Simulation summary

crystal & case & functional & remark & distance from S to the nearest host atom [Å] & S coordination number \\
\hline
an extra S atom in amorphous WN & mean over cells, at the most stable site & r²SCAN & a most stable site has a host atom moved to another place, and a lower one may have been missed; a learned potential made the glass & 2.39 & 5.3 \\